Computed values

[ωB97M-V//PBE0-D3(BJ)] gas-phase reaction BiH2Et → BiH + C2H6 (remark: not checked against measurements; a structure keeps a stray imaginary mode; the products need a change of spin): activation enthalpy at 298 K (one step) = 148.4 kJ/mol, Gibbs energy of activation at 298 K and 1 bar (one step) = 146 kJ/mol, Gibbs energy of activation at 500 K and 1 bar (one step) = 145 kJ/mol, Gibbs energy of activation at 700 K and 1 bar (one step) = 145 kJ/mol